Computed values

- thermal ALD of NiSi on Ni/Si-terminated NiSi(010) (axes b < a < c) from Ni(acac)2, then SiHCl3, then H2, doses: 10 Pa for 2 s then 100 Pa for 10 s then 100 Pa for 10 s, with 5 s purges, acac: acetylacetonate: a mean-field microkinetic model on rev-vdW-DF2 (worse than guessing on published processes) (remark: this model missed its lab check; the precursor already loosens a ligand as it lands; the model has no sink for the precursor's carbon, so any that stays limits growth; some by-products' volatility is assumed; saturation is unsure, as dense layers rebuild the surface; no growth of NiSi, with solid SiO2 favoured; that may be false, as this functional puts deposition too far uphill; not yet steady) net GPC (Ni, 100 °C) 0.014 atoms/nm², net GPC (Si, 100 °C) 0.00 atoms/nm², net GPC (Ni, 200 °C) 0.0068 atoms/nm², net GPC (Si, 200 °C) 0.00 atoms/nm²